Computed values

Calculations on Sc on Hf's site next to Si on Hf's site in monoclinic HfO2 in P21/c (charge -2, spin 1/2, about C1 symmetry) with PBEsol on HSE06 geometries yield a total spin population on the Hf atoms of 0.07 electrons, a total spin population on the O atoms of 0.36 electrons, a total spin population on the Sc atoms of 0.00 electrons and a total spin population on the Si atoms of 0.56 electrons.
Calculations on Hf on Zr's site next to interstitial O in monoclinic ZrO2 in P21/c (charge +1, spin 1/2, about C1 symmetry) with PBEsol on HSE06 geometries (remark: this charge is never the stable one) yield a total spin population on the Hf atoms of 0.00 electrons, a total spin population on the O atoms of 1.01 electrons and a total spin population on the Zr atoms of -0.01 electrons.
With r²SCAN on HSE06 geometries, we obtain for an yttrium substitutional on zirconium in HfZrO₄ in No. 7 (polar orthorhombic phase, Hf and Zr in alternate (001) planes, charge 0, spin 1/2, about C1 symmetry) (remark: a lower, rearranged state exists) a total spin population on the Hf atoms of -0.03 electrons, a total spin population on the O atoms of 1.04 electrons, a total spin population on the Y atoms of 0.00 electrons and a total spin population on the Zr atoms of -0.01 electrons.
With DD-PBE0 on HSE06 geometries, we obtain for a tin substitutional on hafnium in zircon-type HfSiO₄ (charge -1, spin 1/2, about D2d symmetry) (remark: this charge is never the stable one) a total spin population on the Hf atoms of 0.01 electrons, a total spin population on the O atoms of 0.51 electrons, a total spin population on the Si atoms of 0.03 electrons and a total spin population on the Sn atoms of 0.45 electrons.